Simulation summary

amorphous SiO2 with 4.1 OH per nm², reaction O-H* + MgCp2 → O-Mg(C5H5)* + CpH (first ligand exchange), 1.45 nm² cell by rev-vdW-DF2//r2SCAN+rVV10 (remark: r2SCAN+rVV10 missed its lab check on barriers; a higher saddle may lie on the way; one patch of a glass that a learned potential made; the reference surface relaxed to a lower form) → barrier height ΔE‡ referenced to the adsorbed reactant state 0.11 eV, E_TS relative to the separated reactants -0.98 eV, reverse energy barrier from the product state before desorption 0.55 eV, overall activation energy (maximum energy increase from any state to any later state, including desorption) 0.62 eV
otherwise Cl-terminated Ge(001)-(2×1), reaction SiH3Cl(g) → SiH3* + Cl* (dissociative adsorption) at the two atoms of one dimer (bare Ge and bare Ge), 2.56 nm² cell by rev-vdW-DF2//r2SCAN+rVV10 (remark: r2SCAN+rVV10 missed its lab check on barriers) → forward reaction barrier from the adsorbed state 0.72 eV, transition state energy with respect to the isolated reactants 0.05 eV, reverse activation energy 1.25 eV
slab of Si(111) whose top-layer atoms are each capped with one H, etch step (*Si)3Si(CH3) + HCl(g) → (*Si)2SiCl(CH3) + *SiH (HCl breaking the Si-Si back bond), 1.15 nm² cell by HSE06-D3(BJ)//r2SCAN+rVV10 (remark: r2SCAN+rVV10 missed its lab check on barriers; a lower path may exist) → ΔE‡ relative to the adsorbed reactants 1.95 eV, barrier height relative to the separated reactants 1.76 eV, reverse activation energy 1.49 eV, overall energy barrier (largest rise from any state to a later one) 1.95 eV
β-Si3N4(0001) terminated with 6.0 NH2 and 6.0 NH groups per nm², reaction N-H* + InEt3 → N-InEt2* + C2H6 (first ligand exchange), 1.50 nm² cell by r2SCAN+rVV10 (remark: this method missed its lab check on barriers) → barrier height ΔE‡ referenced to the adsorbed reactant state 1.32 eV, E_TS relative to the separated reactants 0.07 eV, reverse energy barrier from the product state before desorption 1.34 eV, overall activation energy (maximum energy increase from any state to any later state, including desorption) 1.32 eV